Calculations on Ce₂TeSeF₂ (P4mm, tetragonal) with PBEsol yield a magnetic moment of 0.33 μB per atom.

With LDA+U, we obtain for YFeF₆ (Fm-3m, cubic) a magnetic moment of 0.62 μB per atom.

With HSE12, we obtain for a (10-10) slab of Y₆MnSn₂ (slab thickness of about 14 Å, surface indexed in the ordered cell) a magnetic moment of 0.00 μB per atom.

With r2SCAN, we obtain for the (11-20) surface of FeCo4Ni2 (R3m) (4.9 Å film) a magnetic moment of 1.76 μB per atom.

With PBEsol, we obtain for a (0001) slab of iron (roughly 8 Å in thickness, outermost Fe sites occupied by Ni) a magnetic moment of 1.51 μB per atom.

With PBEsol, we obtain for YMnC₂ (P6₃/mmc, hexagonal) a magnetic moment of 0.40 μB per atom.

Calculations on the (0001) surface of Co4Ni3 (P63/m) (9.9 Å film) with r2SCAN yield a magnetic moment of 1.37 μB per atom.

Calculations on a (11-20) slab of Mn₃Co₃Si₂ (R3m, rhombohedral) (film thickness 5.9 Å) with LDA yield a magnetic moment of 1.59 μB per atom.

Calculations on a (001) slab of FeNiSe₄ (P2₁/c, monoclinic) (film thickness 11.5 Å) with PBEsol yield a magnetic moment of 0.00 μB per atom.

With PBEsol, we obtain for a (100) slab of Cs₄RuO₄ (I4/m, tetragonal) (film thickness 8.5 Å) (remark: not the ground state) a magnetic moment of 0.22 μB per atom.

With PBEsol, we obtain for the (010) surface of MnFe4 (Fmmm) (5.9 Å film) (remark: doubtful) a magnetic moment of 2.12 μB per atom.

With HSE06, we obtain for the (010) surface of NiV2O6 (Amm2) (8.0 Å film) a magnetic moment of 0.22 μB per atom.